Simulation summary

## HfO2 [Pca21], Sc on Hf's site, charge +1, spin 1, about C1 symmetry, nucleus: O with 3 Hf at 2.03 to 2.23 Å, 2.57 Å from the atom with the most spin
r²SCAN on HSE06 geometries results
remark: a lower, rearranged state exists; the electron may be partly the host's own; in a test radical the isotropic part was over 25% off the all-electron value
Fermi contact hyperfine coupling a_iso of ¹⁷O: -9.83 MHz
¹⁷O anisotropic HFCC A_aniso (A∥ = A_iso + 2A_aniso): -9.76 MHz